Calculated properties

- formation of the Bi(SH)⁺/SH⁻ ion pair in electron collisions with free Bi(SH)₂ molecules: B2GP-PLYP-D3(BJ)//ωB97X-D3(BJ) (remark: not checked against measurements) Eth (thermochemical, 0 K) 7.51 eV
- gas-phase dissociative electron attachment e⁻ + Si(O)HMe → Si(O)Me⁻ + H: CCSD(T)//ωB97X-D3(BJ) (remark: not checked against measurements) Eth (thermochemical, 0 K) 1.65 eV